## CuPtCd4 (space group P4/mmm)
DFT (LDA) results
remark: doubtful
enthalpy of mixing ΔH_mix from the Fm-3m end members PtCd2 and CuCd2: 5.374 meV per atom